Computed values

- bare copper(100), reaction MoOCl4 → MoOCl3* + Cl*, A = 1.01 nm² per cell: r2SCAN+rVV10 (remark: not checked against measurements) energy of the adsorbed products relative to the separated reactants -3.82 eV
- clean TiN(100), reaction RuO4 → RuO3* + O* at a full inhibitor layer of butanethiol (bound by BuSH → C4H9S* + ½ H2; 5.6 per nm²), A = 1.78 nm² per cell: r2SCAN+rVV10 (remark: not checked against measurements; a surface atom is drawn up, over an unknown barrier; other bonds change too; the inhibitors move aside, over an unknown barrier; the reference layer relaxed to a lower form) energy of the adsorbed products relative to the separated reactants -4.96 eV
- biaxially strained H-covered Si(001)-(2×1), ε = +3.0%, reaction H(g) + H* → H2(g) (abstraction by a radical) at a surface Si atom, A = 2.51 nm² per surface cell: HSE06-D3(BJ)//r2SCAN+rVV10 with a CCSD(T) cluster correction (remark: not checked against measurements) reaction energy ΔE, separated reactants → separated products -1.13 eV, energy of reaction from isolated reactants to adsorbed products, before any product desorbs -1.16 eV, desorption energy of the volatile product 0.03 eV
- amorphous HfO2 with 6.7 OH per nm², reaction OH* + AcOH → OAc* + H2O (AcOH = acetic acid), 1.19 nm² cell: ωB97M-V//r2SCAN+rVV10 (remark: not checked against measurements; one patch of a glass that a learned potential made) energy of the adsorbed products relative to the separated reactants -1.12 eV, overall reaction energy, separated reactants to separated products -0.67 eV, ΔE$_{des}$ (gaseous product) 0.46 eV
- the reaction (CH3)3CN* → CH3C(CH3)N* + CH3* on N-terminated ε-TaN(10-11): optB88-vdW//rev-vdW-DF2 (remark: not checked against measurements) reaction energy relative to isolated adsorbed species, without coadsorbate interactions -0.17 eV
- phosphosilicate glass (PSG) with P:Si = 1:8 (Si$_{32}$P$_{4}$O$_{74}$ model), reaction P-O + HF → P-F + H-O of one molecule with one P-O bond, attack on P bonded to 4 O, cleaving one 1.59 Å bond to O that bridges 2 P at 132°, site chosen for low product energy: rev-vdW-DF2 on r2SCAN+rVV10 geometries (remark: the same calculation in r2SCAN+rVV10 missed its lab check on reaction energies; the glass is a bond-switching model) Δ$_{r}$E relative to the infinitely separated molecule and glass, negative if exoergic -0.51 eV
- the reaction Ru(CH2CHCHCH)(PhEt)* → Ru(PhEt)* + CH2CHCHCH* on Ru(10-15), PhEt: ethylbenzene: rev-vdW-DF2 (remark: this method puts whole depositions too far uphill) reaction energy relative to isolated adsorbed species, without coadsorbate interactions -0.05 eV
- Al–CH$_{3}$CH(CH$_{2}$)CH$_{3}$ bond scission in Al(CH$_{3}$CH(CH$_{2}$)CH$_{3}$)(Me-amd)* yielding Al(Me-amd)* + CH$_{3}$CH(CH$_{2}$)CH$_{3}$* on RhAl(110) with Al/Rh termination, Me-amd: N,N'-dimethylacetamidinate: r2SCAN+rVV10//rev-vdW-DF2 (remark: this method puts whole depositions too far uphill) reaction energy relative to isolated adsorbed species, without coadsorbate interactions 0.11 eV
- I-elimination step SiI$_{2}$N(C(CH$_{3}$)(NCH$_{3}$))(CH$_{3}$)(ad) → SiIN(C(CH$_{3}$)(NCH$_{3}$))(CH$_{3}$)(ad) + I(ad) on the Ni/Si termination of NiSi(111): rev-vdW-DF2 (remark: not checked against measurements) reaction energy relative to isolated adsorbed species, without coadsorbate interactions -0.38 eV
- *MoOCl$_{4}$ + *H → *MoOCl$_{3}$ + *HCl over Mo/N-terminated β-phase Mo$_{2}$N(001): RPBE//rev-vdW-DF2 (remark: this method puts whole depositions too far uphill) reaction energy relative to isolated adsorbed species, without coadsorbate interactions 1.03 eV
- amorphous Zr2Al2O7, reaction Al-O + NH3 → Al-NH2 + H-O of one molecule with one Al-O bond, lowest found in a search over such bonds: r2SCAN on r2SCAN+rVV10 geometries (remark: the same calculation in r2SCAN+rVV10 missed its lab check on reaction energies; a learned potential made the glass; the search is unsure in glasses with a metal; the attacked bond doesn't fully break) Δ$_{r}$E relative to the infinitely separated molecule and glass, negative if exoergic 0.44 eV
- a-SiO$_{2}$, reaction Si-O + NH3 → Si-NH2 + H-O of one molecule with one Si-O bond, mean value for 3 representative bonds: r2SCAN on r2SCAN+rVV10 geometries (remark: the same calculation in r2SCAN+rVV10 missed its lab check on reaction energies; a learned potential made the glass) Δ$_{r}$E relative to the infinitely separated molecule and glass, negative if exoergic 1.23 eV
- surface reaction Al(CH$_{3}$CH(CH$_{2}$)CH$_{3}$)I2(ads) → AlI$_{2}$(ads) + CH$_{3}$CH(CH$_{2}$)CH$_{3}$(ads) on Al$_{3}$Sc(111), Al/Sc-terminated: optB88-vdW//rev-vdW-DF2 (remark: this method puts whole depositions too far uphill) reaction energy relative to isolated adsorbed species, without coadsorbate interactions 0.55 eV
- amorphous MoO3 with 4.1 OH per nm² (a model of molybdenum's native oxide), reaction O-H* + HfCl4 → O-HfCl3* + HCl at a full inhibitor layer of acetic acid (bound by AcOH + OH* → C2H3O2* + H2O; 4.1 per nm²), less one molecule per cell,, 1.46 nm² cell: ωB97M-V//r2SCAN+rVV10 (remark: not checked against measurements; a structure isn't fully relaxed; one patch of a glass that a learned potential made; the reference layer relaxed to a lower form) overall reaction energy, separated reactants to separated products -0.87 eV
- step in which adsorbed MoBr$_{4}$ and adsorbed SiH$_{3}$ react to give adsorbed MoBr$_{3}$ and adsorbed SiH$_{3}$Br on Si-terminated Mo$_{3}$Si(110): optB88-vdW//rev-vdW-DF2 (remark: this method puts whole depositions too far uphill) reaction energy relative to isolated adsorbed species, without coadsorbate interactions -0.49 eV
- reaction cyclo[CH2CH2CH2CHCHCH]* → chd* + H* on Si-terminated Mo5Si3(110), chd: 1,3-cyclohexadiene: r2SCAN+rVV10//rev-vdW-DF2 (remark: not checked against measurements) reaction energy relative to isolated adsorbed species, without coadsorbate interactions -0.39 eV